- rhombohedral Cd2Zn2S3Te in R3m, Se_Te, 1 in 4: optB86b-vdW theoretical energy gap between occupied and unoccupied states 0.000 eV
- Hg3Zn5S5Se3 in P3m1, Br substituting for Se (next to 4 Hg), 1 in 9: r²SCAN+D3(BJ) (remark: doubtful: the moment doesn't fit the electron count, so bands are partly filled on this k-mesh) theoretical energy gap between occupied and unoccupied states 0.000 eV
- Ge6S3SeTe2 in P1, neutral Ge-on-S antisite (5-fold site), 24-atom cell: WC theoretical energy gap between occupied and unoccupied states 0.000 eV
- rhombohedral Ba3NiO4 in R-3c, Al_Ni, 1 in 4: AK13 theoretical energy gap between occupied and unoccupied states 0.000 eV
- Cu2ZnSnSe4 in I-42m, Zr substituting for Sn, 1 in 5: optB88-vdW theoretical energy gap between occupied and unoccupied states 0.000 eV
- monoclinic CdZn4Se2Te3 in Cm, Bi_Te (next to 3 Cd and 1 Zn), 1 in 9: HSE06 theoretical energy gap between occupied and unoccupied states 0.000 eV
- Ge3Si in Pmma, Al substituting for Ge (site 3 of 3), 1 in 24: PBEsol theoretical energy gap between occupied and unoccupied states 0.000 eV
- orthorhombic TiPdSi in Pnma, Mn_Ti, 12.5% Mn: HSE06 (remark: doubtful: the cell isn't fully relaxed) theoretical energy gap between occupied and unoccupied states 0.000 eV, total magnetic moment per cell 3.5 μB, largest atomic spin magnetic moment 4.255 μB
- orthorhombic KO2Cl in Cmcm, P_O, 6.25% P: HSE06 theoretical energy gap between occupied and unoccupied states 2.110 eV, total magnetic moment per cell 1 μB, largest atomic spin magnetic moment 0.317 μB
- chalcopyrite ZnSiP2, Ni_Zn, 1 in 8: HSE06 theoretical energy gap between occupied and unoccupied states 0.000 eV, total magnetic moment per cell 2 μB, largest atomic spin magnetic moment 1.113 μB
- triclinic Eu2CoS2Te2O14 in P-1, Se_O (site 7 of 7), 1 in 28: HISS theoretical energy gap between occupied and unoccupied states 0.105 eV, total magnetic moment per cell 26 μB, largest atomic spin magnetic moment 6.641 μB
- SrLaAgS2Te in Cmcm, Bi substituting for Te, 25% Bi: r²SCAN+rVV10 theoretical energy gap between occupied and unoccupied states 0.000 eV
- hexagonal ZnIn2S4 in P-3m1, As substituting for S (site 1 of 4), 1 in 24: HSE06+D3(BJ) theoretical energy gap between occupied and unoccupied states 0.000 eV
- MgZn4S3Te2 in R3m, B substituting for Zn (site 4 of 4), 25% B: HSE06 theoretical energy gap between occupied and unoccupied states 0.000 eV
- Sn5Si7 in Pmm2, neutral Si vacancy (site 4 of 7), 24-atom cell: PBEsol0 theoretical energy gap between occupied and unoccupied states 0.000 eV
- Pd2AgS3 in P-3m1: PBEsol theoretical energy gap between occupied and unoccupied states 0.000 eV
- huntite-type TbAl3B4O12: B3LYP theoretical energy gap between occupied and unoccupied states 5.856 eV, largest atomic spin magnetic moment 5.881 μB
- tavorite LiFeSO4F in P-1, Va_Li^0, 32-atom cell: HISS theoretical energy gap between occupied and unoccupied states 0.932 eV, total magnetic moment per cell 1 μB, largest atomic spin magnetic moment 4.268 μB
- trigonal SiBi4Te7 in P-3m1, Pb_Bi (site 2 of 2), 25% Pb: rVV10 theoretical energy gap between occupied and unoccupied states 0.000 eV
- monoclinic ReO2F3 in P21/c, Cl_O (site 2 of 2), 1 in 16: PBEsol0 theoretical energy gap between occupied and unoccupied states 3.342 eV, total magnetic moment per cell 1 μB
- cubic LaPd3S4 in Pm-3n, P_S, 1 in 16: HSE06 theoretical energy gap between occupied and unoccupied states 0.000 eV
- atokite (Pd3Sn), Mg_Sn, 1 in 8: PBEsol theoretical energy gap between occupied and unoccupied states 0.000 eV
- orthorhombic Cu2ZnGeS2Se2 in Pmn21: WC theoretical energy gap between occupied and unoccupied states 0.205 eV
- monoclinic Cd2HgSe2Te in Cm: vdW-DF2 theoretical energy gap between occupied and unoccupied states 0.000 eV
- Cr3AgO8 in P-1, neutral Cu interstitial, 36-atom cell: HSE06 theoretical energy gap between occupied and unoccupied states 1.284 eV, total magnetic moment per cell 10 μB, largest atomic spin magnetic moment 2.526 μB
- trigonal In2BAs3 in P3m1, Fe_In (site 4 of 4), 1 in 16: r2SCAN (remark: doubtful: the moment doesn't fit the electron count, so bands are partly filled on this k-mesh) theoretical energy gap between occupied and unoccupied states 0.000 eV
- monoclinic Bi5Sb7 in Cm, Sb_Bi^0 (site 1 of 3), 36-atom cell: MS0 theoretical energy gap between occupied and unoccupied states 0.000 eV
- monoclinic ordered PbSe0.5Te0.5 in C2/m, Se_Pb^0 (site 1 of 2), 36-atom cell: BEEF-vdW theoretical energy gap between occupied and unoccupied states 0.000 eV
- rhombohedral ordered In0.5Al0.5O in R-3m: r2SCAN theoretical energy gap between occupied and unoccupied states 0.032 eV
- 2H-MoSe2, Ca_Mo, 25% Ca: r²SCAN+rVV10 theoretical energy gap between occupied and unoccupied states 0.000 eV
- trigonal SnGe10Si in P3m1, Ge_Sn^0, 48-atom cell: PBEsol theoretical energy gap between occupied and unoccupied states 0.000 eV
- monoclinic Sr2ZnNBi in P21/m, Sb_Bi, 1 in 6: PBEsol (remark: doubtful: it relaxed to a cell whose proportions differ from the given one's by over 8%) theoretical energy gap between occupied and unoccupied states 0.153 eV